Computed values

crystal	symmetry	case	functional	remark	result
Sc3HfCu2	P4mm	-	SevenNet-l3i5 (machine-learned potential)	without LO-TO splitting	highest zone-center phonon frequency 205 cm-1
SrSnO3	Cmcm, orthorhombic	(110) facet, film 6.1 angstroms in thickness	HSE06	-	mean distance to the nearest neighbour 2.074 Å; distance between the film's outermost nuclei 5.194 Å; shortest distance between two atoms 1.939 Å
Hf2FeSi2	C2/m, monoclinic	arsenic dopant on a silicon site (As_Si) (next to 1 Fe, 7 Hf and 1 Si), substituted fraction x = 1/12	r2SCAN+SOC	doubtful: it includes the strain energy of another functional's geometry	substitution energy 0.0 eV
LaPtAs	I41md, tetragonal	(110) facet, film 5.9 angstroms in thickness	HSE06	-	ionization energy 3.9 eV
pseudolyonsite (Cu3V2O8)	-	selenium dopant on an oxygen site (Se_O) (site 2 of 4), substituted fraction x = 1/16	HSE06	not the ground state	theoretical gap between filled and empty levels 1.871 eV; net spin moment of the cell 5.999 μB; largest spin moment on one atom 0.735 μB
HfPtPdCu	I-4m2, tetragonal	-	PET-MAD-S 1.6 (machine-learned potential)	-	bulk modulus 176 GPa
Ti3Ga	Pm-3m, cubic	(111) facet, film 13.7 angstroms in thickness	WC	-	density of states within about 0.2 eV of the Fermi level 1.314 states/eV per atom
Mg2ZrIr3	Cmmm, orthorhombic	-	r2SCAN+SOC	-	density of states within about 0.4 eV of the Fermi level 0.280 states/eV per atom
GaAl2P2Sb	Cm, monoclinic	-	HSE12s+SOC	-	theoretical smallest direct gap 1.396 eV
NbCo4Ag	F-43m	-	LDA	-	density of states within about 0.4 eV of the Fermi level 1.310 states/eV per atom; spin polarisation near the Fermi level -41.64 %; shear modulus (Hill average) 107.6 GPa; Young's modulus (Hill average) 281.4 GPa; elastic constant C11 373.1 GPa; elastic constant C12 179.2 GPa
Hf3ZrS7Se	Pm, monoclinic	niobium dopant on a hafnium site (Nb_Hf) (site 2 of 3), substituted fraction x = 1/6	rVV10	doubtful	theoretical widest gap near the Fermi level 0.230 eV
Y2AlGaO6	P21/c, monoclinic	-	MACE-MPA-0+D3(BJ) (machine-learned potential)	-	formation energy -3.3 eV/atom
In2AlN3	P63mc, hexagonal	gallium dopant on an aluminum site (Ga_Al), substituted fraction x = 1/8	PBEsol+D3	doubtful: it includes the strain energy of another functional's geometry	substitution energy 1.5 eV
Co4ZnSi3	R3, rhombohedral	-	HSE06	-	density of states within about 0.4 eV of the Fermi level 0.184 states/eV per atom; spin polarisation near the Fermi level -28.91 %; largest spin moment on one atom 0.871 μB
AgGe2As3	Cc, monoclinic	-	r2SCAN	-	volume 24 Å³/atom
Sn2Ge2Si9C	Cm	-	r2SCAN	-	elastic Debye temperature 474.9 K